Calculated properties

B3LYP-D4/C-PCM run on first intermediate in the aqueous cleavage of the Sn-O bond of SnF3-OSi(OH)3 (a cluster model of a silicate of Sn) by HF with H3O⁺, 3 further explicit waters, etchant at 1 mol/L, its parts already together, a path on which the metal first binds the new group; at this point: with the bond whole and a new group other than water on the metal finished: length of the Sn–O bond to the leaving group = 1.990 Å
B3LYP-D4/C-PCM run on the third transition state in the aqueous cleavage of the Sn-O bond of Sn(OH)3-OSn(OH)2CH3 (a cluster model of a tin-oxo resist) by HF2⁻, 3 further explicit waters, etchant at 1 mol/L, a path on which the metal first binds the new group; at this point: Sn-O breaks finished: length of the Sn–O bond to the leaving group = 3.081 Å, magnitude of the imaginary vibrational frequency = 69 1/cm
B3LYP-D4/C-PCM run on second transition state in the aqueous cleavage of the Sn-O bond of Sn(CH3)2(OH)-OSn(OH)2CH3 (a cluster model of a tin-oxo resist) by HF with H3O⁺, 3 further explicit waters, etchant at 1 mol/L, its parts already together, a path on which the metal first binds the new group; at this point: Sn-O forms and Sn-O breaks finished: length of the Sn–O bond to the leaving group = 2.863 Å, magnitude of the imaginary vibrational frequency = 35 1/cm, incipient Sn–O bond length = 2.389 Å, attack angle relative to the bond to the leaving group = 144 °
B3LYP-D4/C-PCM run on second activated complex formed as H3PO4 splits the tin–oxygen bond of Sn(OH)3-OSn(OH)3 (a cluster mimicking SnO2) in aqueous solution, 6 further explicit waters, etchant at 1 mol/L, a path on which the metal first binds the new group; at this point: Sn-O forms and Sn-O breaks finished: length of the Sn–O bond to the leaving group = 3.018 Å, magnitude of the imaginary vibrational frequency = 75 1/cm, incipient Sn–O bond length = 2.337 Å, attack angle relative to the bond to the leaving group = 137 °